Calculated properties

formula  symmetry  system  functional  remark  result
HF on Si-terminated C54 TiSi$_{2}$(111) with 15.4 preadsorbed F atoms per nm²  -  surface cell area 1.36 nm²  r²SCAN+rVV10//rev-vdW-DF2  the same calculation in rev-vdW-DF2 missed its lab check on clean surfaces; the surface itself rearranges; the layer rearranges into a lower form than its reference; the layer has a lower arrangement that the search missed; may include a further rebuilding of the surface  adsorption energy ΔE$_{ads}$ (exothermic negative) -0.39 eV; ΔΔE_ads vs. clean surface (positive = weaker binding) -0.17 eV
N,F-codoped polar orthorhombic HfO$_{2}$ (Pca2_1) with N on 1.56% and F on 1.56% of the anion sites  -  Hf$_{32}$O$_{62}$NF simulation cell under stress-free conditions, homogeneous 180° switching through the Pbcm structure with oxygen crossing the metal-atom planes  DFT-PBEsol  the same calculation in r2SCAN+rVV10 missed its lab check; real films switch at far lower fields  intrinsic switching field from the maximum slope of the energy path, forward 21.0 MV/cm; backward-switching intrinsic E$_{c}$, from the steepest gradient of the energy–polarization path 20.8 MV/cm
gas-phase chlorination of molybdenocene dihydride by SiCl$_{4}$ to Cp2Mo(H)Cl, with SiHCl$_{3}$ as coproduct  -  -  ωB97X-D3(BJ)  -  reaction entropy ΔS$_{r}$ (298 K, 1 bar) 17.0 J/(mol K); ZPE contribution to the enthalpy of reaction 3.5 kJ/mol
gaseous SnCl(OEt)  -  name: chloro(ethoxo)tin  binary-encounter-Bethe (BEB) theory on G0W0 levels//ωB97X-D3(BJ)  not checked against measurements  electron-impact TICS at 100 eV 14.7 Å²; electron-impact TICS at 200 eV 11.5 Å²; electron-impact TICS at 500 eV 6.61 Å²; electron-impact TICS at 1000 eV 3.98 Å²
amorphous Ga-Zn oxide (Ga:Zn = 5:1)  -  102 O atoms, defect-free, quenched sample 8  HSE06 on r²SCAN geometries  such values missed their lab check; a learned potential made the glass  mean absolute C_Q(¹⁷O) (all sites) 4.99 MHz; average absolute ¹⁷O NQCC (C_Q) across the 84 sites bonded to 3 metal cations 5.39 MHz; average absolute ¹⁷O NQCC (C_Q) across the 16 sites bonded to 4 metal cations 2.90 MHz
first intermediate in the aqueous oxidation of the Si-Sb bond of SiH2(OH)-SbH2 (a cluster model of antimony-doped silicon) by H2O2 with F⁻  -  3 further explicit waters, etchant at 1 mol/L, its parts already together, multistep oxidation; at this point: adduct  B3LYP-D4/C-PCM  -  d(Si–Sb) for the bond to the leaving group 2.797 Å
silicon  Fd-3m, No. 227  S_Si at the perfect screw dislocation, Burgers vector 1/2⟨110⟩, line along ⟨110⟩, core structure: glide set, reconstructed with a double period, one defect per 15.4 Å of line  dielectric-dependent r²SCAN hybrid on r²SCAN geometries  the same calculation in r2SCAN missed its lab check; the clean core has a lower form, which was corrected for  segregation energy from the bulk (charge state +1) to the dislocation core (charge state 0), Fermi level at mid-gap, sign chosen so that positive means attraction 1.40 eV
thermal ALD of TiAl on Al-terminated γ-TiAl(110) from Ti(CH3CH(CH3)O)4, then Al(N(CH3)2)3, then H2  -  doses: 10 Pa for 2 s then 100 Pa for 10 s then 100 Pa for 10 s, with 5 s purges  a mean-field microkinetic model on optB88-vdW//rev-vdW-DF2 (worse than guessing on published processes)  this model missed its lab check; the model has no sink for the precursor's carbon, so any that stays limits growth; saturation is unsure, as dense layers rebuild the surface; no growth of TiAl, with solid TiC favoured; that may be false, as this functional puts deposition too far uphill  net growth per cycle (GPC) of Al at 200 °C 0.00 atoms/nm²; net growth per cycle (GPC) of Ti at 200 °C 0.00 atoms/nm²
reaction RhCl3* → RhCl2* + Cl* on Si-terminated MnP-type RhSi(011) (axes b < a < c) precovered with 7.6 Cl per nm²  -  surface cell area 1.58 nm²  harmonic transition-state theory on rev-vdW-DF2  this method missed its lab check on clean surfaces' barriers; the layer rearranges into a higher form than its reference, and a lower one may exist; an adsorbed state may be short-lived; may be too fast, as any rise to the separated fragments isn't counted  decadic logarithm of the forward rate coefficient in s⁻¹ at 200 °C 10.6; decadic logarithm of the forward rate coefficient in s⁻¹ at 300 °C 11.0; decadic logarithm of the forward rate coefficient in s⁻¹ at 400 °C 11.3
LaAlO$_{3}$ (amorphous)  -  reaction Al-O + H2O → Al-OH + H-O of one molecule with one Al-O bond, at a representative 1.78 Å Al–O bond, with the attacked Al coordinated by 4 O, and the leaving O by 2 Al and 1 La at 114° and 122° to that bond  transition-state theory on r²SCAN+rVV10  not checked against measurements; a learned potential made the glass; other bonds change too; the search is unsure in glasses with a metal; includes the molecule's move from another atom, where it may react more easily; no tunnelling or back reaction  log₁₀ k (k in s⁻¹, from the reactant complex, 400 °C) 1.9; log₁₀ k (k in s⁻¹, from the reactant complex, 900 °C) 6.6
SiC  P63mc  C on Si's site at the Si core of the basal 90° Shockley partial, 4H polytype, Burgers vector 1/3⟨1-100⟩, line along ⟨11-20⟩, glide plane (0001), core structure: glide set, with the single-period reconstruction, one defect per 12.3 Å of line  HSE06 on r²SCAN geometries  the same calculation in r2SCAN missed its lab check in Si  segregation energy to the dislocation with E$_{F}$ at VBM + 0.76 eV, sign chosen so that positive means attraction 2.21 eV; segregation energy to the dislocation with E$_{F}$ at VBM + 2.61 eV, sign chosen so that positive means attraction 1.27 eV
bare AlN(10-10)  -  surface N atom (bonded to 3 Al, and to C of the adsorbate; 0.1 Å above the adsorbate-free surface's top heavy atom) beside reacted Sn(NMe2)4 (split into C4H12N2Sn (on Al and N), C2H6N (on Al and N) and C2H6N (on Al)), coverage 0.59 per nm²  r²SCAN ΔSCF on r²SCAN+rVV10 geometries  its lab check passed, but had no case like this; other products may be lower  N 1s binding energy (referenced to the vacuum level of the adsorbate-free surface, calibrated to one measured line) 403.01 eV; N 1s BE shift from the substrate signal 1.90 eV; N 1s initial-state shift vs. the substrate line 1.68 eV; N 1s core-level shift from the substrate line (final-state part only) 0.22 eV
fluorinated m-HfO$_{2}$(-111) slab with F coverage of 18.3 nm⁻²  -  one impact of a neutral 25 eV He atom, normal incidence, aim point 0.1 Å from the highest-lying Hf, line–atom distances 0.54 Å (F, 1.8 Å above top) and 0.10 Å (Hf, at top), 0 K slab  r²SCAN molecular dynamics  one trajectory, not a mean  max. He depth relative to the highest host atom (positive below, negative above) -1.60 Å; minimum projectile–F distance along the trajectory 0.92 Å; minimum projectile–Hf distance along the trajectory 2.18 Å; minimum projectile–O distance along the trajectory 1.91 Å; maximum recoil energy E$_{r}$,max of O slab atoms 0.13 eV; maximum recoil energy E$_{r}$,max of Hf slab atoms 0.23 eV
alpha-cristobalite SiO$_{2}$ (101) surface carrying 4.9 × 10¹⁴ single silanols/cm²  -  band of the O-H stretch of weakly hydrogen-bonded OH bonded to Si (the lower in wavenumber of 2 such; 3 modes per cell) at the reacting site before the step O-SiMe3* + Al2Me6 → O-Al2Me5* + SiMe4 (earlier: SiMe3(NMe2) binds at O-H and loses NMe2 as HNMe2), cell area 1.6 nm²  r²SCAN+rVV10  such values missed their lab check in r2SCAN+rVV10; rough for a hydrogen-bonded group  anharmonic vibrational frequency in the Morse approximation 3494 cm⁻¹
SiH$_{2}$I$_{2}$(ad) → SiHI$_{2}$(ad) + H(ad) on Ni/Si-terminated NiSi(111) precovered with 6.9 × 10¹⁴ Cl atoms/cm²  -  surface cell area 1.16 nm²  harmonic transition-state theory on r²SCAN+rVV10//rev-vdW-DF2  the same calculation in rev-vdW-DF2 missed its lab check on clean surfaces' barriers; the layer rearranges into a higher form than its reference, and a lower one may exist  log₁₀(k_−1/s⁻¹), reverse step, per site with θ = 1 for each reacting adsorbate, T = 300 °C 7.1
amorphous In-Zn-O with In:Zn = 1:5  -  O atom (of a hydroxyl; neighbours Zn at 2.01 Å (which has 4 O), Zn at 2.14 Å (4 O), In at 2.49 Å (6 O); H at 0.976 Å; 0.98 Å from the defect) at interstitial H (charge +1; as a hydroxyl; nearest metals Zn at 2.4 Å, Zn at 2.4 Å, Zn at 2.6 Å, Zn at 2.6 Å and In at 2.7 Å)  DFT-r2SCAN  not checked against measurements; a learned potential made the glass; without the cell's charged background, about 0.2 eV higher per unit of positive charge; with the core hole its sign may differ  initial-state O 1s core-level binding energy shift relative to the O average in the defect-free film 1.26 eV; initial-state oxygen 1s core-electron binding energy minus that of the same atom without the defect 1.36 eV
second transition state in the aqueous cleavage of the Si-N bond of Si(OSiH3)(NH2)2-NHSiH3 (a cluster model of silicon oxynitride) by HF2⁻ with NH4⁺  -  3 further explicit waters, etchant at 1 mol/L, its parts already together, associative path; at this point: 2 H transfers  ωB97M-V/SMD//B3LYP-D4  -  Wiberg bond order between the central Si and the leaving N 0.80; intrinsic atomic orbital (IAO) charge on the Si center 1.82 e; IAO atomic charge on the departing N atom -1.17 e
pristine wurtzite ZnO(10-10)  -  F atom (in F5Mo; bonded to Mo; F-Mo 1.85 Å; one of 2 alike) of reacted MoF6 (split into F5MoO (with O from the slab, on Zn) and F (on Zn)), surface coverage 0.75 nm⁻²  PBEsol ΔSCF on r²SCAN+rVV10 geometries  its lab check passed, but had no case like this; other products may be lower; less sure, as electrons probably drifted into a level that the hole pulls down  F 1s binding energy (referenced to the vacuum level of the adsorbate-free surface, calibrated to one measured line) 690.43 eV
rock-salt lead selenide  Fm-3m, No. 225  O$_{i}$ defect  r²SCAN+rVV10  -  Bader charge on O for defect charge state q = 0 -1.10 e; Bader charge on O for defect charge state q = -2 -1.23 e
SrTiO$_{3}$ (amorphous)  -  reaction Sr-O + H2 → Sr-H + H-O of one molecule with one Sr-O bond, a single bond of length 2.54 Å selected for low TS energy, target Sr bound to 7 O, departing O bound to 1 Ti plus 3 Sr at 100°, 104° and 146° from the bond  transition-state theory on r²SCAN+rVV10  not checked against measurements; a learned potential made the glass; other bonds change too; may be several orders of magnitude too high; the search is unsure in glasses with a metal; reducing the cations instead may be far more favourable; the attacked bond doesn't fully break; no tunnelling or back reaction  log10 of the reaction rate per bond in s⁻¹ at 25 °C, in equilibrium with the gas at 1 bar 1.7
amorphous In-Zn oxide (In:Zn = 1:1)  -  H atom (neighbours Zn at 1.64 Å (which has 3 O), In at 1.91 Å (4 O); nearest O at 2.90 and 2.96 Å) at an O vacancy holding one H (charge 0; as H on metal; the missing O was bonded to 1 In and 2 Zn; nearest metals Zn at 1.6 Å, In at 2.1 Å, Zn at 2.3 Å, In at 2.9 Å and Zn at 3.4 Å)  DFT-r2SCAN  a learned potential made the glass; this form is never the stable one in HSE06  integrated s spin density within the atom's PAW sphere 0.011 electrons
a-Ga$_{2}$O$_{3}$  -  O atom (bonded to 3 Ga; 2.92 Å from the defect) at an O vacancy holding two H (charge 0; as two H on metals; the missing O was bonded to 3 Ga; nearest metals Ga at 1.7 Å, Ga at 2.1 Å, Ga at 2.9 Å, Ga at 3.2 Å and Ga at 3.5 Å)  DFT-r2SCAN  such values missed their lab check; a learned potential made the glass  C_Q(¹⁷O) 5.62 MHz; EFG tensor asymmetry 0.10
transformation of surface-bound Hf(NH$_{3}$)Br$_{4}$ into surface-bound Hf(HBr)(NH$_{2}$)Br$_{3}$ on the hafnium/nitrogen-terminated (100) face of HfN  -  -  rev-vdW-DF2  this method missed its lab check  energy barrier for the surface reaction from the adsorbed initial state 1.62 eV
reactant complex of the gas-phase abstraction Mo((CH3)3CN)2Cl2 + SiCl3 → Mo((CH3)3CN)2Cl + SiCl4  -  spin-1/2 state  ωB97X-D3(BJ)  -  d(Mo–Cl) for the bond broken by the reaction 2.30 Å; molybdenum-chlorine bond order from Mayer analysis for the bond that the reaction breaks 1.01; Si-Cl bond distance (bond that forms during the reaction) 3.22 Å; Mayer bond index of the Si-Cl bond that the reaction creates 0.00
H$_{3}$PO$_{4}$-induced Ge–O bond scission in GeF$_{3}$-OSi(OH)$_{3}$ (a cluster representing germanium silicate) in water  -  associative pathway, 3 additional explicit waters, etchant concentration 1 mol/L  LC-ωPBE-D3(BJ)/SMD//B3LYP-D4  this method missed its lab check; the change with temperature is unreliable  log10 of the reaction rate per bond in 1/s from the Eyring equation at 80 °C with 1 M etchant 4.6; log10 of the reaction rate per bond in 1/s from the Eyring equation at 160 °C with 1 M etchant 6.0
amorphous In-Ga-Zn oxide (In:Ga:Zn = 3:1:1)  -  O atom (bonded to 3 In and 1 Zn; 2.78 Å from the defect) at an O vacancy (charge 0; the missing O was bonded to 1 In and 2 Ga; nearest metals In at 1.4 Å, Ga at 1.8 Å, Ga at 2.3 Å, In at 3.5 Å and In at 3.5 Å)  DFT-r2SCAN  such values missed their lab check; a learned potential made the glass; it may ionize in a larger cell  C_Q(¹⁷O) 3.45 MHz; EFG tensor asymmetry 0.42
the gas-phase protolysis Ga(CH3)3 + CH3SH → Ga(CH3S)(CH3)2 + CH4  -  -  CCSD(T)//ωB97X-D3(BJ)  the same calculation in ωB97M-V missed its lab check on activation energies; its basis overbinds saddles with such heavy atoms, so the barrier is probably too low  Δ‡H at 298 K (singlet PES, referenced to separated reactants) 41.2 kJ/mol
OH-terminated amorphous Ta$_{2}$O$_{5}$ (4.7 OH nm⁻²)  -  C atom (in C2H5Al; bonded to 3 H and C) of the adsorbed product of the step O-H* + O-AlEt2* → (O)2AlEt* + C2H6 (earlier: AlEt3 monomer binds at O-H and loses Et as C2H6), surface coverage 0.79 nm⁻²  r²SCAN on r²SCAN+rVV10 geometries  one small patch, and a learned potential made the glass; the surface is metastable, as it has a lower form; the product may have lower forms  atoms-in-molecules (AIM) charge on C in the ground state -0.03 e; Bader charge of C with the core hole (hole charge included) -1.09 e; change in adsorbate Bader electron population from the ground state to the core-hole state (overestimates electron transfer) 0.09
rutile germania  P4$_{2}$/mnm, No. 136  interstitial bromine (Br$_{i}$) diffusion, path: the lowest for long-range travel along one line, charge +1  DFT-r2SCAN  not checked against measurements  migration barrier at a hydrostatic volumetric strain of -1.5% 0.741 eV; migration barrier at a hydrostatic volumetric strain of +1.5% 0.758 eV; diffusion barrier at -2% equibiaxial strain in the (001) plane 0.783 eV; E$_{m}$ under [100] uniaxial stress at -1% strain (most favourable orientation) 0.827 eV; E$_{m}$ under [100] uniaxial stress at +1% strain (most favourable orientation) 0.804 eV
P replacing Si near the interface of Si$_{3}$N$_{4}$ on Si(001)  -  Si side of interface 1, d = 9.3 Å  DFT-HSE06  one site in one model; shallow levels aren't counted  single stable charge state over the full range of E$_{F}$ in the Si gap 1 e
deprotonation of [Mn(C$_{4}$H$_{4}$O$_{6}$)(H$_{2}$O)$_{3}$] to [Mn(C$_{4}$H$_{3}$O$_{6}$)(H$_{2}$O)$_{3}$]⁻ and H⁺ in aqueous solution  -  ligand, in any protonation state: L-tartrate  LC-ωPBE-D3(BJ)/SMD//B3LYP-D4 with no outer waters and a literature proton hydration energy  the same calculation in ωB97M-V/SMD missed its lab check; the method's mean absolute error on like measurements is 4.1 log units  pKa (25 °C) 14.0
aqueous cleavage of the Ge-H bond of GeH2(GeH3)-H (a cluster model of germanium) by acid hydrolysis with H3O⁺  -  direct mechanism with no adduct intermediate, 3 additional explicit waters, etchant concentration 1 mol/L  ωB97M-V/SMD//B3LYP-D4  this method missed its lab check; ωB97M-V's barriers for Ge and SiGe are far above those from measured etch rates  ΔG‡ component at 25 °C from the electronic energy in vacuum 78.4 kJ/mol; continuum solvation term of the activation Gibbs energy ΔG‡ at 25 °C 11.1 kJ/mol; zero-point energy contribution to the Gibbs free energy of activation at 25 °C 2.9 kJ/mol; thermal enthalpy contribution to the Gibbs free energy of activation at 25 °C -1.6 kJ/mol; entropy term (-TΔS) of the free energy barrier at 25 °C 53.3 kJ/mol